| Crystal | System | Theory | Result |
|---|---|---|---|
| the second intermediate in the aqueous cleavage of the Zr-O bond of Zr(OH)3-OZr(OH)3 (a cluster model of ZrO2) by HF | 6 further explicit waters, etchant at 1 mol/L, a path on which the metal first binds the new group; at this point: with the bond whole and a new group other than water on the metal | ωB97M-V/SMD//B3LYP-D4 | Wiberg index of the scissile Zr–O bond to the leaving group 0.48; net atomic charge of the zirconium centre from intrinsic atomic orbitals 1.77 e; q_IAO(leaving O) -0.83 e; Wiberg bond order of the new Zr–F bond 0.63 |
| transition state 2 in the aqueous-phase scission of the Zr-O bond of ZrF3-OZr(OH)3, a cluster model of ZrO2, by intact-O-O H2O2 | 3 further explicit waters, etchant at 1 mol/L, a path on which the metal first binds the new group; at this point: H transfer | ωB97M-V/SMD//B3LYP-D4 | Wiberg index of the scissile Zr–O bond to the leaving group 0.45 |